DFT results

Crystal; Case; Theory; Remark; Thermochemical threshold at 0 K [eV]
dissociative ionization of gaseous C3H8 by electron impact to give C2H5 + CH3⁺ + 2 e⁻; parent molecule: propane; PBE0-D3(BJ)//ωB97X-D3(BJ); -; 13.65
gas-phase dissociative ionization e⁻ + nPrCHO → CH3CH2CH2CO + H⁺ + 2 e⁻; parent molecule: butanal; CCSD(T)//ωB97X-D3(BJ); -; 17.37
the gas-phase dissociative electron attachment e⁻ + TiOI2 → TiI2⁻ + O; -; r2SCAN-D4//ωB97X-D3(BJ); "not checked against measurements; a ground state's spin is unsure"; 5.02
gas-phase dissociative ionization e⁻ + ZnH(NHtBu) → Zn(NHtBu) + H⁺ + 2 e⁻; -; PBE0-D3(BJ)//ωB97X-D3(BJ); not checked against measurements; 16.98
the gas-phase dissociative ionization e⁻ + Ta(NMe2)4 → Ta(NMe2)3⁺ + NMe2 + 2 e⁻; -; ωB97M-V//ωB97X-D3(BJ); not checked against measurements; 8.61
gas-phase ion-pair process e⁻ + MgBr(NH2) → MgBr⁺ + NH2⁻ + e⁻; -; CCSD(T)//ωB97X-D3(BJ); not checked against measurements; 10.46
gas-phase ion-pair formation e⁻ + SeMe(CF3) → Se(CF3)⁻ + CH3⁺ + e⁻; -; r2SCAN-D4//ωB97X-D3(BJ); not checked against measurements; 9.91
gas-phase dissociative electron attachment e⁻ + AlH(NEtMe) → AlH + NEtMe⁻; -; r2SCAN-D4//ωB97X-D3(BJ); not checked against measurements; 2.09
process SiHF2Cl(g) + e⁻ → SiF2Cl(g) + H⁺(g) + 2e⁻; -; CCSD(T)//ωB97X-D3(BJ); not checked against measurements; 17.77
Cl-atom loss on electron ionization of gaseous RhClBr2 (products: RhBr2⁺ + Cl + 2 e⁻); -; PBE0-D3(BJ)//ωB97X-D3(BJ); "not checked against measurements; a ground state's spin is unsure"; 11.68
gas-phase dissociative ionization e⁻ + ZrCl3(NEt2) → ZrCl3⁺ + NEt2 + 2 e⁻; -; ωB97M-V//ωB97X-D3(BJ); not checked against measurements; 11.72
H-atom loss on electron ionization of gaseous FeH2(CO)2 (products: FeH(CO)2⁺ + H + 2 e⁻); -; PBE0-D3(BJ)//ωB97X-D3(BJ); "not checked against measurements; a ground state's spin is unsure; a structure keeps a stray imaginary mode"; 9.91
reaction NClBr(g) + e⁻ → NCl⁻(g) + Br(g); -; ωB97M-V//ωB97X-D3(BJ); not checked against measurements; 0.68
process RuH2Cl(g) + e⁻ → RuH2(g) + Cl⁺(g) + 2e⁻; -; B2GP-PLYP-D3(BJ)//ωB97X-D3(BJ); "not checked against measurements; a species has a lower, rearranged form"; 16.30
gas-phase dissociative ionization e⁻ + PHMe2 → PHMe + CH3⁺ + 2 e⁻; -; ωB97M-V//ωB97X-D3(BJ); not checked against measurements; 12.85
gas-phase ion-pair formation e⁻ + Ga(NEt2)2 → Ga(NEt2)⁺ + NEt2⁻ + e⁻; -; r2SCAN-D4//ωB97X-D3(BJ); not checked against measurements; 7.57
electron-impact dissociative attachment of GaOF gas forming GaO and F⁻; -; B2GP-PLYP-D3(BJ)//ωB97X-D3(BJ); not checked against measurements; 1.52
the gas-phase dissociative electron attachment e⁻ + SiMe3(NHtBu) → SiMe3⁻ + NHtBu; -; B2GP-PLYP-D3(BJ)//ωB97X-D3(BJ); not checked against measurements; 3.57
the gas-phase dissociative ionization e⁻ + GaMe2(NSi2H6) → GaMe(NSi2H6) + CH3⁺ + 2 e⁻; -; B2GP-PLYP-D3(BJ)//ωB97X-D3(BJ); not checked against measurements; 12.98
the gas-phase dissociative ionization e⁻ + GaMe(OEt) → Ga(OEt) + CH3⁺ + 2 e⁻; -; CCSD(T)//ωB97X-D3(BJ); not checked against measurements; 10.68
gas-phase dissociative electron attachment e⁻ + RuCpEt(CO)2 → RuCpEt(CO)⁻ (rearranged) + CO; -; r2SCAN-D4//ωB97X-D3(BJ); not checked against measurements; 1.00
the gas-phase dissociative electron attachment e⁻ + As(OMe)3 → As(OMe)2⁻ + OCH3; -; r2SCAN-D4//ωB97X-D3(BJ); not checked against measurements; 2.23
gas-phase dissociative electron attachment e⁻ + CF3C≡CH → CF3CC + H⁻; parent molecule: 3,3,3-trifluoropropyne; PBE0-D3(BJ)//ωB97X-D3(BJ); not checked against measurements; 5.11
the gas-phase dissociative ionization e⁻ + Mo(NtBu)Br → Mo(NtBu)⁺ + Br + 2 e⁻; -; r2SCAN-D4//ωB97X-D3(BJ); not checked against measurements; 10.39
Cl-atom loss on electron ionization of gaseous TeHCl (products: TeH⁺ + Cl + 2 e⁻); -; r2SCAN-D4//ωB97X-D3(BJ); not checked against measurements; 11.54
gas-phase dissociative electron attachment e⁻ + AgCp → Ag⁻ + Cp; -; r2SCAN-D4//ωB97X-D3(BJ); not checked against measurements; 0.24
electron-impact dissociative attachment of ZnCl(NH2) gas forming Zn(NH2) and Cl⁻; -; PBE0-D3(BJ)//ωB97X-D3(BJ); not checked against measurements; 1.01
the gas-phase dissociative ionization e⁻ + TaCpCl4 → TaCl4 + Cp⁺ + 2 e⁻; -; r2SCAN-D4//ωB97X-D3(BJ); not checked against measurements; 10.93
dissociative ionization of gaseous Rh(CO)4 by electron impact to give Rh(CO)3 + CO⁺ + 2 e⁻; -; r2SCAN-D4//ωB97X-D3(BJ); not checked against measurements; 15.03
gas-phase dissociative electron attachment e⁻ + BH3(NMe3) → BH2(NMe3) + H⁻; -; ωB97M-V//ωB97X-D3(BJ); not checked against measurements; 3.63
reaction IrHCl2(g) + e⁻ → IrCl2⁻(g) + H(g); -; r2SCAN-D4//ωB97X-D3(BJ); not checked against measurements; -0.05
gas-phase ion-pair dissociation e⁻ + CFClI → CFCl⁺ + I⁻ + e⁻; -; B2GP-PLYP-D3(BJ)//ωB97X-D3(BJ); not checked against measurements; 8.38